## rhombohedral bismuth(III) selenide, two-dimensional (2D) nanosheet, 1L
PBE+D3(BJ) results
ionization potential: 5.91 eV

## α-magnesium chloride (space group R-3m), two-dimensional (2D) nanosheet, 3 ML
PBE+D3(BJ) results
ionization potential: 8.10 eV